{"compound": "MnS6F2", "space_group": "C2/m", "method": "r2SCAN+rVV10", "remark": "not the ground state", "largest spin moment on one atom [μB]": 4.394}
{"compound": "Rb2MnCl5Br", "space_group": "I4mm", "method": "vdW-DF2", "largest spin moment on one atom [μB]": 2.953}
{"compound": "YZnPS", "system": "neutral P-on-S antisite defect (P_S) in a sheet, 32-atom cell", "method": "HISS", "remark": "doubtful: differences from other cells or methods may come from unequal k-meshes, smearings or other settings", "largest spin moment on one atom [μB]": 0.554}
{"compound": "CuZn2P2O8", "space_group": "P-1", "system": "(001)-oriented surface, 6.1 Å film", "method": "vdW-DF-C09", "largest spin moment on one atom [μB]": 0.553}
{"compound": "LiAgPbMnCl6", "space_group": "R3", "method": "PBEsol+U", "largest spin moment on one atom [μB]": 4.465}
{"compound": "Ca2VO4", "space_group": "Pbam", "system": "(010) surface, 13.7 Å film", "method": "r2SCAN+D3(BJ)-ATM", "largest spin moment on one atom [μB]": 0.852}
{"compound": "MnAl3", "space_group": "P42/mnm", "method": "HSE06", "largest spin moment on one atom [μB]": 1.489}
{"compound": "CsYMnBr6", "space_group": "P312", "system": "(11-20)-oriented surface, 10.5 Å film", "method": "PBEsol", "largest spin moment on one atom [μB]": 4.454}